Simulation summary

With transition-state theory on RPBE//r2SCAN+rVV10, we obtain for the reaction O-Hf(C5H5)(NMe2)2* + iPrOH → O-Hf(C5H5)(NMe2)(OiPr)* + HNMe2 (co-reactant's ligand exchange; following O-H* + HfCp(NMe2)3 → O-Hf(C5H5)(NMe2)2* + HNMe2; the grafted Hf is bonded to one O of the surface) on α-cristobalite SiO<sub>2</sub>(101) surface with a single-silanol density of 4.9 nm⁻² (1.63 nm² cell) (remark: r2SCAN+rVV10 missed its lab check on barriers; a higher saddle may lie on the way; a lower path may exist) a log10 of the surface reaction rate constant in s⁻¹, starting from the adsorbed state, at 100 °C of -1.8 and a log10 of the surface reaction rate constant in s⁻¹, starting from the adsorbed state, at 200 °C of 1.3.
With transition-state theory on HSE06-D3(BJ)//r2SCAN+rVV10, we obtain for the reaction SiH3CH3(g) → SiH2CH3* + H* (dissociative adsorption) at two bonded surface atoms (bare Ge and bare Ge) on H/Si(110) surface, H-covered everywhere but the reaction site (1.25 nm² cell) (remark: r2SCAN+rVV10 missed its lab check on barriers) a log10 of the surface reaction rate constant in s⁻¹, starting from the adsorbed state, at 800 °C of 8.6 and a log10 of the surface reaction rate constant in s⁻¹, starting from the adsorbed state, at 1000 °C of 9.1.
Calculations on the reaction Si-H* + SiHCl3 → Si-Cl* + SiH2Cl2 (ligand's swap with surface hydrogen) on Si(100)-(2×1), with one H on each dimer atom (1.18 nm² cell) with transition-state theory on HSE06-D3(BJ)//r2SCAN+rVV10 (remark: not checked against measurements) yield a base-10 logarithm of the forward reaction rate constant (s⁻¹) from the adsorbed complex at 300 °C of -1.2 and a base-10 logarithm of the forward reaction rate constant (s⁻¹) from the adsorbed complex at 400 °C of 0.8.